compound  space group  system  method  remark  result
rutile GeO2  P4_2/mnm, no. 136  nickel-for-germanium substitution  HSE06  this method missed its lab check on levels  emission width at 300 K (hole capture at charge -2) 0.71 eV
amorphous HfO2 between Ti3AlC(001) electrodes  -  O atom (bonded to 1 Ti at 2.04 Å and 2 Hf at 2.04 to 2.08 Å; 2.4 Å from the defect's centre; 2.2 Å into the amorphous HfO2 from the electrode's outer plane) at interstitial H (0.9 Å outside the electrode's outer plane) in a stack  LAK ΔSCF on r2SCAN geometries  atoms' shifts narrowly missed their lab check; one small model of the interface; the stack's own moments are left out  core-level O 1s binding-energy shift (relative to the same atom without the defect) -0.19 eV